Within r2SCAN molecular dynamics, one impact of a neutral 50 eV Ar atom on pristine (100) facet of TiN (incident at 55° from the normal, on a line that passes 1.00 Å from N at the top and 0.68 Å from Ti 0.2 Å below the top, slab at 0 K) (remark: not checked against measurements; one trajectory, not a mean) is found to have a no. of slab bonds still broken at the end of 0.00.
One impact of a neutral 35 eV Ar atom on CH3-functionalized amorphous SiO2 (4.1 Si-CH3 per nm²) (incident along the normal, on a line that passes 0.98 Å from H 1.2 Å above the top and 1.54 Å from H 1.4 Å above the top, slab at 0 K) was studied in r2SCAN molecular dynamics (remark: not checked against measurements; a longer run might end differently; one trajectory, not a mean; a learned potential made the glass), where its no. of slab bonds still broken at the end equals 0.00.
One impact of a neutral 25 eV H atom on WS2 in the monolayer limit (normal incidence, impact line 0.49 Å from a top S atom and 1.42 Å from a W atom 1.6 Å below the top, slab at 0 K) was studied in r2SCAN molecular dynamics (remark: not checked against measurements; the pseudopotentials make the closest collision's repulsion too low; a longer run might end differently; one trajectory, not a mean), where its no. of slab bonds still broken at the end equals 0.00.
One impact of a neutral 25 eV O atom on clean (111)-oriented copper surface (normal incidence, impact line 0.71 Å from one top Cu atom and 1.90 Å from another top Cu atom, slab at 0 K) was studied in r2SCAN molecular dynamics (remark: not checked against measurements; one trajectory, not a mean), where its no. of slab bonds still broken at the end equals 0.00.